Formula	Theory	Remark	Result
MoOBr4 adsorbed on Mo(321)	rev-vdW-DF2	some starts fell apart, so it may be short-lived	ΔZPE_ads -0.01 eV; net adsorbate charge (Bader partitioning of the electron density) -1.94 e; adsorbate-induced work function change, one adsorbate per 1.11 nm² 0.76 eV; maximum harmonic vibrational wavenumber of the adsorbate 464 cm^-1
CH3OH adsorbed on Al/Ni-terminated NiAl(110)	rev-vdW-DF2	-	ΔZPE_ads 0.04 eV; net adsorbate charge (Bader partitioning of the electron density) -0.11 e; adsorbate-induced work function change, one adsorbate per 0.94 nm² -0.94 eV; maximum harmonic vibrational wavenumber of the adsorbate 3459 cm^-1